Crystal & Space group & Case & Method & Remark & Result \\
\hline
CF* → C* + F* on Rh(111) & - & - & rev-vdW-DF2 & this method missed its lab check & E$_{a}$ from the adsorbed reactant 1.49 eV \\
amorphous Ga$_{2}$O$_{3}$ & - & O atom (bonded to 3 Ga; 3.02 Å from the defect) at an O vacancy holding one H (charge -1; as H on metal; the missing O was bonded to 3 Ga; nearest metals Ga at 1.7 Å, Ga at 1.9 Å, Ga at 2.3 Å, Ga at 3.4 Å and Ga at 3.6 Å) & LAK on r2SCAN geometries & such values missed their lab check; a learned potential made the glass; metals trap two of the electrons, and in HSE06 such forms are almost never as stable as charge +1 & ¹⁷O NMR quadrupolar coupling parameter C_Q 5.88 MHz \\
single O atom inserted into amorphous Ru$_{50}$Ta$_{50}$ & - & highest transition state along the easiest infinite diffusion path in a single cell, Ta neighbor distances 2.00/2.00/2.02 Å & r²SCAN & a learned potential made the glass & imaginary vibrational frequency of O in the fixed host (lowest of three modes) 175 cm⁻¹; frozen-host O vibrational frequency ν$_{2}$ (second of three in ascending order) 514 1/cm; highest of the three local vibrational mode (LVM) frequencies of O in the frozen host 639 1/cm \\
bare Si(100), with buckled dimers (p(2×2)) versus amorphous SiO2 with 4.1 OH per nm² & - & initial uptake of PCl3 with no inhibitor, precursor at 10 Pa & transition-state theory on HSE06-D3(BJ)//r2SCAN+rVV10 (no better than guessing on published processes) & r2SCAN+rVV10 missed its lab check on sticking probabilities; first steps on ideal surfaces, not a film's selectivity; one patch of a glass that a learned potential made; the slab has a lower form; this approach missed its lab check on selectivity; uptake on bare Si may be too high & log10 S at 400 °C (S being the uptake rate on bare Si divided by that on SiO$_{2}$) 11.0; log10 S at 500 °C (S being the uptake rate on bare Si divided by that on SiO$_{2}$) 10.0; log10 S at 600 °C (S being the uptake rate on bare Si divided by that on SiO$_{2}$) 9.2 \\
Si(100)-(2×1):H with one H per dimer atom & - & (2,4-dimethylpentadienyl)(ethylcyclopentadienyl)ruthenium adsorbed, 10 Pa gas pressure, 1.18 nm² cell & transition-state theory on r2SCAN+rVV10 & not checked against measurements; crowded by its periodic images & log10 of the equilibrium fractional coverage by the intact molecule at 250 °C, ignoring reactions -8.6 \\
Ge_Si defect 3.5 Å beneath the Ni-terminated (100) surface of δ-Ni$_{2}$Si & - & c > a > b cell setting & BEEF-vdW on rescaled rev-vdW-DF2 geometries & the same calculation in rev-vdW-DF2 missed its lab check on pure metals; the clean slab may be magnetic & energy to replace one silicon atom with germanium using the elemental solids as reservoirs 0.79 eV \\
free-standing (110) slab of polar orthorhombic (Pca21) Hf$_{0.5}$Zr$_{0.5}$O$_{2}$ with 10 cation layers & - & polar axis: c, ordering: alternate Hf and Zr planes, adsorbates: none & r2SCAN+rVV10 & the same calculation in HSE06 missed its lab check; the k-mesh can miss a band edge & ionization energy (IE) from the bulk VBM to the mean vacuum level of the two faces 6.16 eV \\
SiClN(CH$_{3}$)$_{2}$(ads) → N(CH$_{3}$)$_{2}$(ads) + SiCl(ads) on TiSi(210) (Si termination, cell axes b < c < a) & - & - & harmonic transition-state theory on optB88-vdW//rev-vdW-DF2 & the same calculation in rev-vdW-DF2 missed its lab check on barriers; the saddle has no imaginary mode on a rigid slab & log10(k$_{1}$/s⁻¹), forward step, T = 200 °C 3.3; log10(k$_{1}$/s⁻¹), forward step, T = 300 °C 5.2; log10(k$_{1}$/s⁻¹), forward step, T = 400 °C 6.5; log10(k$_{rev}$/s⁻¹) at 300 °C, per site at unit coverages 9.5 \\
gas-phase oxidative addition Ru(chd)(CO)2 + CH4 → RuH(CH3)(chd)(CO)2 & - & chd: 1,3-cyclohexadiene & r2SCAN-D4//ωB97X-D3(BJ) & the same calculation in ωB97M-V missed its lab check on transition metals' reaction enthalpies; a species has a lower, rearranged form & heat of reaction ΔH at 298 K 45.3 kJ/mol \\
CoSi2 & Fm-3m & Pd on Co's site & r²SCAN & not checked against measurements & defect formation energy relative to the lowest-energy Pd site at the Co-rich limit where a native defect becomes spontaneous 0.00 eV; defect formation energy relative to the lowest-energy Pd site at the Si-rich limit where a native defect becomes spontaneous 0.00 eV; defect formation energy relative to the lowest-energy Pd site, with chemical potentials halfway between their extremes 0.00 eV \\
β-silicon nitride & No. 176 & Au$_\text{Si}$ center, defect charge -2, electron spin 1/2, point symmetry ~C1 & PBEsol on HSE06 geometries & - & N↑ − N↓ summed over all Au atoms 0.42 electrons; N↑ − N↓ summed over all N atoms 0.52 electrons; N↑ − N↓ summed over all Si atoms 0.05 electrons \\
monoclinic ScAl$_{7}$N$_{8}$ & No. 8 & B$_\text{i}$ center, ordered phase of the alloy, optimal growth conditions for incorporation, B chemical potential -0.37 eV relative to its elemental reference & r2SCAN with HSE06 band edges & a lower state may be missing; the host itself is unstable; the chemical potentials are unsure; an unsure finite-size correction; not checked against measurements & formation energy in the +3 charge state with the Fermi level at the valence band maximum -4.74 eV; formation energy in the -3 charge state with the Fermi level at the valence band maximum 19.38 eV \\
the aqueous cleavage of the Si-O bond of Si(OH)2-O in the ring Si(OH)2O(SiH2O)4 (a cluster model of SiO2) by OH⁻ & - & 3 further explicit waters, etchant at 1 mol/L, associative path & LC-ωPBE-D3(BJ)/SMD//B3LYP-D4 & this method missed its lab check & Gibbs energy change ΔG for forming the prereaction complex from the separated reactants at 25 °C -23.4 kJ/mol; Gibbs free energy of the first transition state (Si-O bond formation and H transfer) relative to the separated reactants at 25 °C 42.0 kJ/mol; G$_{rel}$ of the intermediate (adduct, 25 °C, separated reactants as reference) 1.9 kJ/mol; ΔG$_{TS2}$ relative to the free reactants (Si-O breaking, T = 25 °C) 25.2 kJ/mol; ΔG$_{PC}$ relative to isolated reactants (T = 25 °C) -23.6 kJ/mol \\
surface reaction CH$_{2}$C(O)CHC(CH)O* + O* ⟶ CH$_{2}$C(O)CHC(C)O* + OH* on the Mo(111) slab & - & - & r2SCAN+rVV10//rev-vdW-DF2 & the same calculation in rev-vdW-DF2 missed its lab check & activation energy E$_{a}$ (reference: reactants adsorbed separately) 1.07 eV \\
hydroxylated wurtzite ZnO(0001), with 5.6 bridging OH per nm², after replacing 1.8 OH per nm² by Cl & - & removal of one surface atom as ZnCl2(g), 1.08 nm² cell & HSE06//r2SCAN+rVV10 & not checked against measurements; a rebuilt layer, which a real surface needn't reach; an upper bound; the polar slab has an unscreened field & E$_{rem}$, lowest value among the sites found, any ligands sourced from the surface 4.05 eV \\
CO⁺ formation by elimination of neutral MoCl$_{2}$(CO)$_{2}$ from gas-phase MoCl$_{2}$(CO)$_{3}$⁺ & - & - & ωB97M-V//ωB97X-D3(BJ) & not checked against measurements & dissociation energy (T = 0 K) 6.97 eV \\
free-standing wurtzite (P6_3mc) AlN(10$\bar{1}$0) slab with 2 cation layers & - & clean surface & LDA on r2SCAN+rVV10 geometries & not checked against measurements; it may have no barrier to the lower form; only metastable & E$_{surf}$ (mean of both faces) 2.3 J/m²; relative energy (bulk P63mc wurtzite taken as zero) 1112.5 meV per cation; absolute difference in E$_{vac}$ between the top and bottom surfaces 0.00 eV \\
Σ43 (335)[1-10] symmetric tilt grain boundary in diamond-cubic C & - & - & r²SCAN & not checked against measurements & work of separation relative to the crystal's relaxed free surfaces 8.87 J/m²; work of separation of the perfect crystal along the grain boundary planes 11.06 J/m² \\
single interstitial Ru atom in a-Ni$_{60}$Nb$_{40}$ & - & initially placed in the largest voids and relaxed, averaged over sites & r²SCAN & not checked against measurements; a learned potential made the glass & heat of solution relative to bulk Ru 0.04 eV; insertion energy at the transition state of the easiest hop, with respect to bulk Ru 1.45 eV \\
c-indium oxide & - & Mo$_\text{In}$ center, Wyckoff 24d, CN = 6 (O), d$_{avg}$ = 2.19 Å & HSE06 & a lower state may be missing & free-to-bound emission linewidth at room temperature (hole capture in charge state +2) 0.65 eV \\
double selenium vacancy on adjacent sites of one atomic plane in suspended monolayer 2H-MoSe$_{2}$ & - & - & r2SCAN+rVV10 with spin–orbit coupling & such values missed their lab check & transition level ε(+/0) measured from the VBM -0.55 eV; transition level ε(+/0) measured down from the CBM 2.01 eV; absolute (+1/0) transition level (vacuum level = 0) -6.03 eV; transition level ε(0/−) measured from the VBM 1.10 eV; transition level ε(0/−) measured down from the CBM 0.37 eV; absolute (0/-1) transition level (vacuum level = 0) -4.38 eV \\
WSi2 & I4/mmm & free-standing 0.68 nm thick (110) film, 3 atomic layers, with 5.6 F atoms/nm² adsorbed in an ordered layer on the top face & r²SCAN & magnetic here, unlike the bulk, perhaps spuriously & relaxed interlayer spacing d_1,2 (layers numbered from the top) 2.283 angstrom; relaxed interlayer spacing d_2,3 (layers numbered from the top) 2.265 angstrom \\
monolayer SnS2 on a polar monolayer of CuInP2Se6 & - & √3×√3 on 1×1 cells, rotated by 30°, the polar layer strained to fit, the polar layer's dipole towards SnS2, which lies on its side with the Cu & r2SCAN+rVV10 & not checked against measurements & valence band maximum relative to the vacuum above (at Γ in the supercell's folded zone) -5.677 eV; layer-resolved VBM weight (layer 1, numbered bottom to top) 100 %; layer-resolved VBM weight (layer 2, numbered bottom to top) 0.00 %; conduction band minimum relative to the vacuum above (at M in the supercell's folded zone) -5.140 eV; contribution of layer 1 from the bottom to the conduction band minimum 5 %; contribution of layer 2 from the bottom to the conduction band minimum 95 % \\
TiN(001)/amorphous Ta$_{2}$O$_{5}$/TiN(001) with an excess of 5.2 O atoms nm⁻² & - & O atom (bonded to 2 Ta at 1.83 to 2.02 Å with an angle of 139°; 4.0 Å into the amorphous Ta2O5 from the electrode's outer plane) in a stack & PBEsol ΔSCF on r2SCAN geometries & atoms' shifts narrowly missed their lab check; one small model of the interface; the shift's zero is unsure by a few tenths of an eV & O 1s binding energy shift relative to the average in amorphous Ta$_{2}$O$_{5}$ at 3 to 5.5 Å from the metal 0.30 eV; initial-state contribution to the O 1s core-level shift relative to the mean line in the amorphous Ta$_{2}$O$_{5}$ at 3 to 5.5 Å from the metal 0.35 eV; final-state part of the O 1s CLS (vs. a-Ta$_{2}$O$_{5}$ mean, 3–5.5 Å from the metal) -0.05 eV \\
In-Zn-O in the amorphous phase (In:Zn at. ratio 2:1) & - & In atom (bonded to 6 O; 3.46 Å from the defect) at an O vacancy holding one H (charge +1; as H on metal; the missing O was bonded to 3 In; nearest metals In at 1.8 Å, In at 2.1 Å, In at 3.5 Å, In at 3.6 Å and In at 3.6 Å) & HSE06 on r2SCAN geometries & such values missed their lab check, which had only other elements; a learned potential made the glass; includes a lasting rearrangement of the glass & ¹¹⁵In quadrupole coupling C_Q (eQV_zz/h) -267 MHz \\
alpha-quartz silica & No. 154 & Ag$_\text{i}$ center, net magnetization 0 μB (q = +1), 1 μB (q = 0) & HISS & one charge is never the lowest (negative U); this method missed its lab check & transition level ε(+/0) measured from the VBM 7.15 eV; transition level ε(+/0) measured down from the CBM 1.82 eV \\
cubic gallium phosphide (GaP) & No. 216 & glide on (111) with slip vector 1/2[1$\bar{1}$0], shuffle set, 2% biaxial compressive strain in the slip plane & PBEsol on r2SCAN geometries & not checked against measurements & unstable stacking fault energy γ$_{usf}$ with in-plane relaxation also allowed 1206 mJ/m² \\
Lu3Pd4 & R-3 & r2SCAN structure & r2SCAN with spin–orbit coupling + Boltzmann transport with a constant mean free path & not checked against measurements & transverse ordinary magnetoresistance Δρ/ρ$_{0}$ (three-axis mean, B × mean free path = 100 T·nm) 2.4 %; transverse ordinary magnetoresistance Δρ/ρ$_{0}$ (three-axis mean, B × mean free path = 1000 T·nm) 55 %; ordinary (orbital) longitudinal magnetoresistance averaged over three axes at a field–mean-free-path product of 100 T nm 1.1 %; ordinary (orbital) longitudinal magnetoresistance averaged over three axes at a field–mean-free-path product of 1000 T nm 25 % \\
the gas-phase dissociative ionization e⁻ + SiH2(NCMe) → SiH2 + MeCN⁺ + 2 e⁻ & - & NCMe: acetonitrile & CCSD(T)//ωB97X-D3(BJ) & not checked against measurements & thermochemical threshold E$_{th}$(0 K) 12.96 eV \\
gas-phase dissociative ionization e⁻ + ZrF4(thf) → ZrF3(thf) + F⁺ + 2 e⁻ & - & thf: tetrahydrofuran & ωB97M-V//ωB97X-D3(BJ) & not checked against measurements & thermochemical threshold E$_{th}$(0 K) 24.20 eV \\
gas-phase reaction Ti(MeCp)H3 → Ti(MeCp)H2 + H & - & - & PBE0-D3(BJ) & - & initial-state Ti-H bond length for the ligand that is lost 1.714 angstrom; total Wiberg-Mayer bond index to the leaving ligand 0.83; relaxed force constant of the bond that breaks 162 N/m; q$_{Bader}$(leaving ligand) in the reactant -0.50 e; bond snapping energy (electronic, unrelaxed fragments) 255 kJ/mol \\
wurtzite AlN doped with 33.3% Sc on the cation sites & - & (0001) film, -2% biaxial strain, one Al$_{32}$Sc$_{16}$N$_{48}$ SQS & r²SCAN & not checked against measurements & static dielectric tensor component ε$_{11}$ = ε$_{22}$ at constant strain (3 ∥ c) 9.26; ε$_{∥}$(0) for E ∥ c at fixed strain 11.63 \\